Calculated properties

When monoclinic B3Al2Sb5 in C2 is calculated with DFT-r2SCAN, the conduction-band effective mass is 0.30 m0.
We ran SevenNet-l3i5 (machine-learned potential) on tetragonal Hg4MgSeTe4 in I-4 and found that its cell volume per atom is 35.3 Å3/atom.